rutile-type palladium(II) fluoride / PBE / N(E) within ~0.2 eV of E_F 0.776 states/eV per atom
NbZr3Si4 [Pmmm] / LDA / N(E) within ~0.2 eV of E_F 0.532 states/eV per atom
GaBiSb₂Te₆ [R3m] / r2SCAN+rVV10 / N(E) within ~0.2 eV of E_F 0.122 states/eV per atom
Si₃GeSn₂ [Imm2], ε_biax = +1% in the (001) plane / RPBE (remark: doubtful) / N(E) within ~0.2 eV of E_F 0.053 states/eV per atom